Simulation summary

Within PBE+D3(BJ), MoSSe (space group Cm, no. 8) (at 2 GPa) is found to have a unit-cell edge length a of 24.96 Å, a b-axis lattice constant of 3.192 Å, a c of 5.524 Å, a density of 6.404 g/cm3, an average nearest-neighbor distance ⟨d_NN⟩ of 2.434 Å and a minimum first-shell distance around Se of 2.507 Å.
Within PBE+D3(BJ), SSe₃VW (space group P3m1, no. 156) is found to have an average DOS within approximately ±0.2 eV of the Fermi level of 0.215 states/eV per atom, a spin polarisation in the vicinity of the Fermi level of -24.33 % and a highest spin moment of any atom of 0.812 Bohr magnetons.